Q: What does HSE06+BSE give for wurtzite AlN (P63mc) (+1% uniaxial strain along [0001])?
A: The index of refraction n at a wavelength of 589 nm accounting for electron-hole attraction is 2.231.
When unstrained AlN (P63mc) is measured, the refractive index is 2.2.